DFT results

crystal & space group & case & theory & remark & result \\
\hline
Si(001)/Si$_2$N$_2$O interface & - & Si dangling bond (backed by three Si, a centre of the Pb family) with P in place of the Si near the interface, Si side of interface 1, d = 0.9 Å & HISS & one site in one model; not checked against measurements & passivation reaction energy (negative if exothermic) exchanging atoms with black P and Si (Fermi level at mid-gap of Si) -1.04 eV \\
zinc blende GaP & F$\bar{4}$3m & interstitial fluorine atom (F$_\text{i}$), defect charge of -1 & r2SCAN + T-matrix & not checked against measurements; the defect's scattering is probably a little low; a charged defect's resonance can depend on the cell's size & lowest-lying phonon scattering resonance frequency, phase-shift derived, sharp or broad 2.3 THz \\
Ni(Me-amd)2 adsorbed on Al-terminated NiAl(100) & - & Me-amd: N,N'-dimethylacetamidinate & detailed balance with unit sticking on rev-vdW-DF2 & this method missed its lab check on binding energies; some starts fell apart, so it may be short-lived & log10 of the desorption rate constant in s⁻¹ at 200 °C -43.5; log10 of the desorption rate constant in s⁻¹ at 300 °C -31.8; log10 of the desorption rate constant in s⁻¹ at 400 °C -23.6 \\
substitutional Zr on an Al site near the amorphous ZrO$_2$/amorphous Al$_2$O$_3$ interface & - & within a-Al$_2$O$_3$, 0.8 Å beyond interface 1, first shell of 5 O & DFT-HSE06 & one site in one model; this method missed its lab check & Fermi contact coupling of 91Zr at the atom carrying the most spin, charge state 0 -247.1 MHz \\
aqueous species Hf(C$_2$H$_4$NO$_2$)(OH)$_2$(H$_2$O)$_3$⁺ & - & pentagonal bipyramidal, singlet, ligand bound by 1 amine N and 1 carboxyl O; ligand, in any protonation state: glycinate & ωB97M-V/SMD//B3LYP-D4 with no outer waters & - & HOMO eigenvalue -10.429 eV; E$_{LUMO}$ (possibly a diffuse state) 0.473 eV; implicit-solvent free energy of solvation -422.2 kJ mol⁻¹; total dipole moment (COM origin) 19.86 D \\
anatase TiO$_2$ with 4 Ti replaced by P and 1 Ti vacancy per 12 f.u. & - & lowest-energy configuration found, zero stress, space group P1 & r2SCAN+rVV10 & not checked against measurements; the anatase cell is partly reconstructed & average Ti bond length 1.916 Å; Ti effective coordination number 5.2; average P bond length 1.534 Å; P effective coordination number 4 \\
gas-phase dissociative ionization e⁻ + Hf(MeCp)(NMe2)3 → Hf(MeCp)(NMe2)2 + NMe2⁺ (rearranged) + 2 e⁻ & - & - & B2GP-PLYP-D3(BJ)//ωB97X-D3(BJ) & not checked against measurements & 0 K thermochemical limit for the reaction 9.73 eV \\
MoN & Pnma & one Ar atom captured by the Mo monovacancy & DFT-r2SCAN & not checked against measurements; the small cell strains the interstitial, raising its energy & log10 of the vacancy-to-host-atom ratio at which half of the argon is trapped at 100 °C -72.9; log10 of the vacancy-to-host-atom ratio at which half of the argon is trapped at 400 °C -40.4; log10 of the vacancy-to-host-atom ratio at which half of the argon is trapped at 800 °C -25.3 \\
Ga-Zn-O in the amorphous phase (Ga:Zn at. ratio 1:5) & - & O atom (bonded to 1 Ga and 2 Zn at 1.83 to 1.96 Å), quenched sample no. 4, free of defects & r2SCAN with semicore states & such values missed their lab check; a learned potential made the glass & C_Q (e²qQ/h) of ¹⁷O 4.79 MHz \\
layered hexagonal (held flat) AlN with Ga on 4.17% of the cation sites and Lu on 4.17% of the cation sites & - & stress-free, one quasi-random Al44Ga2Lu2N48 cell & r2SCAN+rVV10 & - & effective coordination number of nitrogen 4.6; average bond length of N 1.957 Å \\
MgO & Fm-3m & Ti on Mg's site next to a vacancy of O, charge 0, spin 1, about C4v symmetry, nucleus: Mg with 6 O at 2.09 to 2.11 Å, 3.07 Å from the atom with the most spin, mean of 4 alike & r2SCAN on HSE06 geometries & - & ²⁵Mg NQCC -0.39 MHz; Voronoi spin population of the atom 0.003 electrons \\
short-circuited metal-insulator-metal stack (metal: W(111), insulator: wurtzite Al$_{0.86}$B$_{0.14}$N(0001)) & - & 8 cation planes thick, ordered alloy with zigzag chains of the rarer cation, bcc W strained to fit the film, abrupt single-domain model, planes counted from the interface that the polarization points away from & r2SCAN+rVV10 & not checked against measurements & out-of-plane polar displacement of cations relative to anions in cation layer 7 0.55 Å; out-of-plane polar displacement of cations relative to anions in cation layer 8 0.60 Å \\
gas-phase dissociation Zr(OMe)4(PH3)⁻ → Zr(OMe)4⁻ + PH3 & - & - & ωB97M-V//ωB97X-D3(BJ) & not checked against measurements; the ion is at best metastable & E$_{diss}$ at 0 K 0.16 eV \\
Ga-Zn-O in the amorphous phase (Ga:Zn at. ratio 5:1) & - & mean spectrum of 8 random O atoms, defect-free, melt-quenched sample 1, broadened by 1 eV, energy scale aligned to the experimental peak of ZnO & r2SCAN with a full core hole & not checked against measurements; a learned potential made the glass & cross-section at the top of the only O K-edge NEXAFS peak 1.18 Mb \\
clean Si(111)-2×2 with adatoms & - & band of the Si-H stretch of SiH bonded to two Cl and Si (one mode per cell) at the reacting site after the step SiH2Cl2(g) → SiHCl2* + H* (at an adatom and the nearest rest atom (bare Si and bare Si)), 1.5 nm² supercell & r2SCAN+rVV10 & the product may have lower forms & band position (harmonic approximation) 2225 cm-1; anharmonic vibrational frequency in the Morse approximation 2146 cm-1; harmonic band position after H → D exchange 1602 cm-1 \\
bixbyite In$_2$O$_3$ & - & nitrogen–titanium complex (N$_\text{O}$–Ti$_\text{In}$), C1-symmetric defect with net charge +2 & DFT-r2SCAN & - & bond length r(N–O) in the defect centre 1.508 Å; total magnetic moment (spin contribution) 0 μ_B \\